{"compound": "ZnGeBr6", "space_group": "R3", "method": "PBE+D3(BJ)", "theoretical band gap [eV]": 1.33}